Within G0W0@r²SCAN (with r²SCAN's spin-orbit coupling added), ordered Sn₀.₂₅Si₀.₇₅O₂ [P3₂21] is found to have a calculated least direct gap by G0W0 with spin-orbit coupling of 7.33 eV and a calculated excess of the least direct gap over the band gap by G0W0 with spin-orbit coupling of 0.07 eV. Within G0W0@r²SCAN (with r²SCAN's spin-orbit coupling added), GeInSe₃ [R3̄] is found to have a calculated least direct gap by G0W0 with spin-orbit coupling of 1.86 eV and a calculated excess of the least direct gap over the band gap by G0W0 with spin-orbit coupling of 0.28 eV. Within G0W0@r²SCAN (with r²SCAN's spin-orbit coupling added), HfO₄Sr₂ [Pbam] is found to have a calculated least direct gap by G0W0 with spin-orbit coupling of 5.66 eV and a calculated excess of the least direct gap over the band gap by G0W0 with spin-orbit coupling of 0.00 eV. AuBa₂InO₄ [P4/mmm] was studied in G0W0@r²SCAN (with r²SCAN's spin-orbit coupling added), where its calculated least direct gap by G0W0 with spin-orbit coupling equals 3.57 eV and its calculated excess of the least direct gap over the band gap by G0W0 with spin-orbit coupling equals 0.31 eV. BeGeN₂ [Pna2₁] was studied in G0W0@r²SCAN (with r²SCAN's spin-orbit coupling added), where its calculated least direct gap by G0W0 with spin-orbit coupling equals 5.60 eV and its calculated excess of the least direct gap over the band gap by G0W0 with spin-orbit coupling equals 0.00 eV. BaN₃Re [C2/c] was studied in G0W0@r²SCAN (with r²SCAN's spin-orbit coupling added), where its calculated least direct gap by G0W0 with spin-orbit coupling equals 3.14 eV and its calculated excess of the least direct gap over the band gap by G0W0 with spin-orbit coupling equals 0.13 eV. double perovskite O₆SbScSr₂ [P2₁/c] was studied in G0W0@r²SCAN (with r²SCAN's spin-orbit coupling added), where its calculated least direct gap by G0W0 with spin-orbit coupling equals 6.57 eV and its calculated excess of the least direct gap over the band gap by G0W0 with spin-orbit coupling equals 0.00 eV. GaAl3N4 [Pm] was studied in G0W0@r²SCAN (with r²SCAN's spin-orbit coupling added), where its calculated least direct gap by G0W0 with spin-orbit coupling equals 5.52 eV and its calculated excess of the least direct gap over the band gap by G0W0 with spin-orbit coupling equals 0.00 eV. Within G0W0@r²SCAN (with r²SCAN's spin-orbit coupling added), Hg2Cd2ZnTe5 [I-4m2] is found to have a calculated least direct gap by G0W0 with spin-orbit coupling of 0.65 eV and a calculated excess of the least direct gap over the band gap by G0W0 with spin-orbit coupling of 0.00 eV. ordered In₀.₇₅Ga₀.₂₅N [Cm] was studied in G0W0@r²SCAN (with r²SCAN's spin-orbit coupling added), where its calculated least direct gap by G0W0 with spin-orbit coupling equals 0.83 eV and its calculated excess of the least direct gap over the band gap by G0W0 with spin-orbit coupling equals 0.00 eV. Within G0W0@r²SCAN (with r²SCAN's spin-orbit coupling added), cubic CaF₃Rb is found to have a calculated least direct gap by G0W0 with spin-orbit coupling of 11.16 eV and a calculated excess of the least direct gap over the band gap by G0W0 with spin-orbit coupling of 0.13 eV. Within G0W0@r²SCAN (with r²SCAN's spin-orbit coupling added), wolframite-type NbO₄Sc [P2/c] is found to have a calculated least direct gap by G0W0 with spin-orbit coupling of 5.52 eV and a calculated excess of the least direct gap over the band gap by G0W0 with spin-orbit coupling of 0.04 eV.